Simulation summary

PET-OMAD-S (machine-learned potential) gives Cs$_{2}$SnPbI$_{6}$ (#83) a G$_{VRH}$ of 6.37 GPa, an E$_{VRH}$ of 16.92 GPa, an elastic modulus C$_{11}$ of 20.83 GPa, an elastic modulus C$_{12}$ of 15.30 GPa, an elastic modulus C$_{13}$ of 9.37 GPa and an elastic modulus C$_{33}$ of 40.65 GPa.
MACE-MPA-0 (machine-learned potential) predicts that SrHfSe$_{3}$ (#221) has a volume per atom of 28 A^3/atom.